Calculated properties

At the ωB97X-D3(BJ) level, the entrance-channel complex of the gas-phase abstraction reaction Sb(N(CH3)2)3 + Cl -> Sb(CH3NCH2)(N(CH3)2)2 + HCl (doublet) shows a distance between the C and H atoms whose bond is broken in the reaction of 1.10 Å, a Mayer bond order of the C–H bond broken in the reaction of 0.95, a r(Cl–H) for the bond made in the reaction of 2.88 Å and a Mayer bond order of the Cl–H bond formed in the reaction of 0.00.
According to r2SCAN+rVV10, the band of the Si-H stretch of SiH bonded to three Si (4 modes per cell) at the reacting site before the step Si-H* + Mo(NtBu)2(NMe2)2 → Si-Mo(NtBu)2(NMe2)* + HNMe2 on Si(100)-(2×1), with one H on each dimer atom (1.2 nm² cell) has a mean internuclear distance r of the bonds taking part in the stretch of 1.493 Å and a bond-projected interatomic force constant in Cartesian coordinates of 16.1 eV/Å².
At the transition-state theory on HSE06-D3(BJ)//r2SCAN+rVV10 level, the ligand transfer F* + SiBr4 → Br* + SiFBr3, which hands Br to a top In atom (originally bonded to 3 O and 3 F) on fluorinated (111) facet of bixbyite In2O3 carrying 3.4 F per square nanometre (1.78 nm² cell) (remark: r2SCAN+rVV10 missed its lab check on barriers; a higher saddle may lie on the way; a lower path may exist; the barrier may be largely the molecule's release from another site) shows a log10(rate/s⁻¹) per free site, from the gas at 1 Torr and 250 °C of 0.2 and a log10(rate/s⁻¹) per free site, from the gas at 1 Torr and 350 °C of 0.3.
At the PBEsol on HSE06 geometries level, silicon-site gold in zinc-blende Si0.5Ge0.5 (space group F-43m) (an ordered alloy, charge 0, spin 1/2, about Cs symmetry, nucleus: Si with 4 Ge at 2.39 to 2.40 Å, 4.64 Å from the atom with the most spin, mean of 2 alike) (remark: not the lowest state that a search found; the ground state is unsure; sensitive to the k-mesh; rough, as it's sensitive to the k-mesh; the isotropic part lacks core polarization) shows an A_iso(²⁹Si) of -10.2 MHz and a ²⁹Si dipolar hyperfine coupling T (A∥ = a_iso + 2T) of -2.25 MHz.
According to RPBE//r2SCAN+rVV10, the reaction ZnCl* + F* + HCl(g) → ZnCl2* + HF(g) at a top Zn atom (originally bonded to 5 F) on ZnF2 (101) (1.32 nm² cell) (remark: not checked against measurements; a state may be metastable) has a ligand uptake energy (negative = exothermic) of -0.13 eV.
According to r2SCAN+rVV10//rev-vdW-DF2, the reaction Ir(MeCp)(chd)* → Ir(chd)* + (MeCp)* on Ir(211) precovered with 7.7 CO per nm² (1.82 nm² cell, chd: 1,3-cyclohexadiene) (remark: the same calculation in rev-vdW-DF2 missed its lab check on clean surfaces' barriers; any barrier to entering the layer is left out) has an Ea,app (from the gas-phase reactant) of -2.22 eV.
At the HSE06 on r2SCAN geometries level, an O atom (bonded to 2 In, 1 Ga and 1 Zn; 3.12 Å from the defect) at interstitial H (charge -1; as a hydroxyl; nearest metals Zn at 2.3 Å, Zn at 2.4 Å, Zn at 2.5 Å, Zn at 2.6 Å and In at 2.8 Å) in amorphous In-Ga-Zn oxide (In:Ga:Zn = 2:1:3) (remark: such values missed their lab check; a learned potential made the glass; metals trap two of the electrons, and in HSE06 such forms are almost never as stable as charge +1; includes a lasting rearrangement of the glass) shows a nuclear quadrupole coupling constant C_Q of ¹⁷O of 2.74 MHz.
At the rev-vdW-DF2 level, CH3CH2I adsorbed on Ru(0001) precovered with 1.9 (MeCp) per nm² (1.59 nm² cell) shows an adsorbate net charge from Bader charge analysis of 0.07 e, a change in work function due to adsorption of -0.34 eV and a wavenumber of the stiffest harmonic adsorbate mode of 3040 cm-1.
According to HSE06, near-interfacial O_i defect in an a-HfO2/a-In2O3 stack (1.1 Å into the amorphous In2O3 from interface 2, bonded to 2 In + 1 O at charge +2, bonded to 1 Hf + 3 In at charge -2) (remark: one site in one model; its depth differs with its charge) has a net magnetic moment (spin only) in charge state +1 of 1 Bohr magnetons, a minimum bond length at the O atom (O–O bond), charge state +1 of 1.296 Å, a partial charge of the oxygen atom from intrinsic atomic orbitals, charge state +1 of -0.18 e and a largest atomic Hirshfeld spin population, on O, charge state +1 of 0.48 Bohr magnetons.
At the PBEsol on HSE06 geometries level, silicon-site technetium in 4H-CSi (space group P6_3mc) (4H polytype, charge 0, spin 1/2, on the quasi-cubic site of Si, about C1 symmetry, nucleus: Tc with 4 C at 1.97 to 2.04 Å, part of the defect and with the most spin) (remark: not checked against measurements) shows an eQV_zz/h for the technetium-99 nucleus of -31.0 MHz.
At the r2SCAN+rVV10//rev-vdW-DF2 level, HfBr4* + SiH3* → HfBr3* + SiH3Br* over Si-terminated HfSi(210), with the axes ordered b < c < a (remark: this method puts whole depositions too far uphill) shows a ΔEr (each adsorbed species calculated separately) of 0.33 eV.
At the r2SCAN+rVV10 level, an orthorhombic (Pca2_1) ZrO2(111) ferroelectric capacitor with Ru(0001) electrodes at zero bias (6 cation planes thick, hcp Ru strained to fit the film, abrupt single-domain model, polarization counted from cubic fluorite, polarized from bottom to top, with one O vacancy just under cation plane 2 from the bottom (by its place in the cubic fluorite), on a site that is threefold in the bulk, one per 46 Å², neutral cell) (remark: not checked against measurements; the defect may be spread over several sites) shows a relaxed d_min(vac–Zr) of 2.12 Å and a relaxed d_min(vac–O) of 1.53 Å.
According to r2SCAN, a Ga atom (bonded to 4 O at 1.79 to 1.91 Å) in amorphous oxide of In and Ga in the atomic ratio 1:2 (defect-free, quenched sample 8) (remark: such values missed their lab check; a learned potential made the glass; the sign means little, as η is near 1) has a ⁷¹Ga NMR quadrupolar coupling parameter C_Q of 11.8 MHz and an asymmetry ηQ of the quadrupole coupling tensor of 0.92.
At the r2SCAN on HSE06 geometries level, an yttrium-site vacancy neighboring oxygen-site fluorine in bixbyite O3Y2 (charge -1, spin 1/2, on the Y site with 6 O at a mean 2.28 Å, about C1 symmetry, nucleus: O with 3 Y at 2.28 to 2.40 Å, with the most spin) (remark: this charge is never the stable one; in a test radical the isotropic part was over 25% off the all-electron value) shows a ¹⁷O hyperfine coupling (Axx + Ayy + Azz)/3 of -85.2 MHz and an anisotropic ¹⁷O hyperfine coupling constant b (A∥ = a + 2b) of -114 MHz.
At the r2SCAN level, the recoil ejection of N from the surface of initially bare cubic TaN(100), then modified (added O: 5.2 per nm²) (kick along the outward normal to the N atom, which has 3 N-Ta bonds to the surface and lies 0.81 Å below the highest atom, 0.77 nm² cell at 0 K) shows a mean length of its N-Ta bonds to the surface before the kick of 2.02 Å, a net atomic charge from Bader analysis of the N atom about to be kicked of -1.50 e and a pre-recoil average Bader net charge of the tantalum atoms bonded to it of 1.84 e.
At the PBEsol on HSE06 geometries level, oxygen-site fluorine neighboring oxygen-site carbon in alpha-Al2O3 (charge +1, spin 1, about C1 symmetry) (remark: the ground state is unsure) shows a N↑ − N↓ summed over all Al atoms of 0.21 electrons, a N↑ − N↓ summed over all C atoms of 1.34 electrons, a N↑ − N↓ summed over all F atoms of 0.00 electrons and a N↑ − N↓ summed over all O atoms of 0.45 electrons.